r2SCAN run on ZrHfCN [I4̄m2, No. 119] finished: resistivity at 300 K = 12.8 μΩ cm
r²SCAN+rVV10 run on Co₃PdMn₄ [Im3̄m, No. 229] finished: net moment = 2.16 μB per atom